DFT results

Q: What does r2SCAN molecular dynamics give for the recoil ejection of H from the surface of non-crystalline Si<sub>2</sub>N<sub>2</sub>O carrying NH<sub>2</sub> (1.7 per nm²), OH (3.4 per nm²) and NH (3.4 per nm²) (H atom 1.06 Å below the topmost atom, with 1 H-O bond to the surface, 7.368 eV recoil along the outward surface normal, 1.18 nm² cell, 0 K, single trajectory) (remark: a learned potential made the glass)?
A: The F<sub>restoring</sub> on H at t = 1.45 fs is 3.05 eV/Å, the F<sub>restoring</sub> on H at t = 3.05 fs is 5.61 eV/Å, the F<sub>restoring</sub> on H at t = 5.04 fs is 5.28 eV/Å, the F<sub>restoring</sub> on H at t = 9.26 fs is 1.35 eV/Å and the F<sub>restoring</sub> on H at t = 21.58 fs is 0.03 eV/Å.

Q: What does r2SCAN molecular dynamics give for the recoil ejection of H from the surface of (-111) facet of monoclinic HfO<sub>2</sub> with an added HBr loading of 0.8 per nm² on the formerly bare surface (H atom 0.39 Å below the topmost atom, with 1 H-O bond to the surface, 5.704 eV recoil along the outward surface normal, 1.31 nm² cell, 0 K, single trajectory)?
A: The F<sub>restoring</sub> on H at t = 1.74 fs is 5.38 eV/Å, the F<sub>restoring</sub> on H at t = 4.18 fs is 4.06 eV/Å, the F<sub>restoring</sub> on H at t = 9.28 fs is 0.55 eV/Å and the F<sub>restoring</sub> on H at t = 18.51 fs is 0.01 eV/Å.

Q: What does r2SCAN molecular dynamics give for the recoil ejection of H from the surface of OH/H<sub>2</sub>O (3:1) on AlN(0001), one ligand per top Al atom (1.00 nm² slab at 0 K, outermost H with 1 bond to substrate O, launched at 6.205 eV along the outward normal, single run)?
A: The F<sub>restoring</sub> on H at t = 1.64 fs is 5.57 eV/Å, the F<sub>restoring</sub> on H at t = 3.81 fs is 4.99 eV/Å, the F<sub>restoring</sub> on H at t = 8.42 fs is 0.71 eV/Å, the F<sub>restoring</sub> on H at t = 15.3 fs is -0.01 eV/Å, the F<sub>restoring</sub> on H at t = 21.46 fs is 0.03 eV/Å and the F<sub>restoring</sub> on H at t = 28.45 fs is 0.02 eV/Å.